Simulation summary

antipolar o-Hf₀.₅Zr₀.₅O₂ (001) film (Pbca, freestanding, 6 cation layers thick), bare slab biaxially strained by +3%, Hf and Zr on alternating cation planes, indices based on a 10.0 × 5.2 × 5.1 Å unit cell by r²SCAN+rVV10 (remark: not checked against measurements; it may have no barrier to the lower form; only metastable) => spacing between cation layers 1 and 2 (counted from the face with the higher vacuum level) 2.520 Å, spacing between cation layers 2 and 3 (counted from the face with the higher vacuum level) 2.540 Å, spacing between cation layers 3 and 4 (counted from the face with the higher vacuum level) 2.543 Å, spacing between cation layers 4 and 5 (counted from the face with the higher vacuum level) 2.535 Å, spacing between cation layers 5 and 6 (counted from the face with the higher vacuum level) 2.510 Å
M-phase (P21/c) HfO₂ (101) film with 3 layers of metal ions and vacuum on both sides, unpassivated by r²SCAN+rVV10 (remark: not checked against measurements; the film left that phase as it relaxed, and what it became depends on the search) => spacing between cation layers 1 and 2 (counted from the surface, mean of both faces) 1.092 Å